First-principles data

Formula, Symmetry, Method, Result, experiment
ZrSbSe, Immm, r2SCAN, permittivity at 633 nm (ε1) 5.8; permittivity at 633 nm (ε2) 16, -
V4AlSn, P4/mmm, r2SCAN, colour CIELAB (L*) 78; colour CIELAB (a*) -1; colour CIELAB (b*) -2; colour CIELAB (C*) 2, -
Sc6WTe2, P-62m, r2SCAN, absorption of a small sphere in water (400 to 700 nm) 18 μm²/μm³; absorption of a small sphere in water (700 to 1350 nm) 5.0 μm²/μm³, -
RbTlSiTe2S, C2/m, r²SCAN+rVV10, electron density of states mass 1.6 m_e; effective density of conduction states at 300 K 4.9e+19 per cm³; distance to the next conduction band 0.43 eV; hole mass 0.69 m_e; hole density of states mass 4.3 m_e; effective density of valence states at 300 K 2.3e+20 per cm³, -
CoNi7Si8, P-1, r2SCAN, elastic constant (C11) 339 GPa; elastic constant (C12) 44.5 GPa; elastic constant (C13) 168 GPa; elastic constant (C22) 341 GPa; elastic constant (C23) 170 GPa; elastic constant (C33) 234 GPa, -
OsOF5, Pna21, r²SCAN+rVV10 shifted to the HSE06 gap, onset of direct absorption at 1 per μm 2.90 eV; calculated onset above band gap 0.14 eV; onset of direct absorption at 10 per μm 2.99 eV; direct absorption at 589 nm 0.00 per μm; efficiency of an ideal solar cell 0.5 μm thick by direct absorption 3.4 %, -
HfZrB4, Immm, r2SCAN, mean Bader charge (Hf) 1.69 e; mean Bader charge (Zr) 1.64 e; mean Bader charge (B) -0.83 e, -
Cs2TlI5, I4mm, r²SCAN+rVV10, mean Bader charge (Cs) 0.85 e; mean Bader charge (Tl) 0.78 e; mean Bader charge (I) -0.50 e, -
LuBiO4, P2/c, r2SCAN, "electrons per atom (filled shells, Lu 5d) 1.1; band centre from the valence band top (filled shells, Lu 5d) -2.64 eV; electrons per atom (filled shells, Lu 4f) 14; band centre from the valence band top (filled shells, Lu 4f) -1.62 eV; electrons per atom (filled shells, Bi 6s) 1.0; band centre from the valence band top (filled shells, Bi 6s) -8.59 eV", -
Co2MnSe4, C2/m, r2SCAN, volume 18.1 Å³ per atom, -
TbCo3B2, P6/mmm, r2SCAN, permittivity at 633 nm (ε1) -0.12; permittivity at 633 nm (ε2) 22, -
Rh2PdSn4, R-3m, r2SCAN, wavelength (dip in reflectance) 560 nm; reflectance (dip in reflectance) 48 %, -
Sc5ZrNi4, P4/mmm, r2SCAN, shear modulus 46.3 GPa; Young's modulus 120 GPa; Poisson ratio 0.30; density 5.32 g/cm³; hydrostatic bulk modulus 100 GPa; universal anisotropy index 0.04, -
BaAg2GeS4, I-42m, HSE06, calculated least direct gap 2.16 eV; calculated band gap with spin-orbit coupling 1.66 eV, band gap = 2.12 eV (tetragonal)
Ca2Pd3AuAl4, P-4m2, r2SCAN, unscreened plasma energy of free electrons 5.12 eV; least unscreened plasma energy over polarisations 4.23 eV; lowest plasmon 11.84 eV; plasmonic quality −ε1/ε2 at 633 nm 1.3; sunlight absorbed by an opaque piece 24 %; daylight through a 10 nm film 38 %, -
Rb3Ru2Cl9, P6_3/mmc, r²SCAN+rVV10, volume 25.4 Å³ per atom, -
Co2NiGa8, Cmmm, r2SCAN, mean Bader basin volume (Co) 13.3 Å³; mean Bader basin volume (Ni) 12.6 Å³; mean Bader basin volume (Ga) 16.6 Å³, -
LaB2C2, I4/mcm, r2SCAN, wavelength (dip in reflectance) 530 nm; reflectance (dip in reflectance) 25 %, -
K3Sb(NO3)3F3, Cmc2_1, r2SCAN, energy above hull 52 meV/atom; cohesive energy 3.88 eV/atom; density 2.81 g/cm³; formation energy with spin-orbit coupling -1.365 eV/atom, -
Rb8ZrMo6O24, C2/m, r2SCAN, mean electron effective mass 7.40 electron masses, -
RbYbS2, R-3m, r²SCAN+rVV10, bulk modulus 47 GPa, -
Cs3SrCr2Cl9, C2, r²SCAN+U+rVV10, electron mass (at 12° from the normal to the bc plane) 0.83 m_e; electron mass (at 12° from c) 5.0 m_e; electron mass (along b) 5.1 m_e, -
Na2PuO2Cl4, C2/m, r2SCAN, magnetisation 0.11 T, -
LiTlHg2S4, I-42m, HSE06, calculated band gap 1.33 eV, -